Computed values

When Pb3HfTi2O9 (P-3m1) is calculated with DFT-PBEsol, the computed VBM–CBM gap is 2.03 eV.